Simulation summary

1. Mg<sub>7</sub>Sc<sub>3</sub>N<sub>2</sub> [R-3m, rhombohedral], pair: Mg Sc: PET-MAD scaled to r2SCAN, in a cluster expansion on structures that the potential relaxed and DFT didn't (remark: from a poor fit) proportion of anti-site defects at 1000 K (MLIP-based CE, DFT-scaled) 0.7 %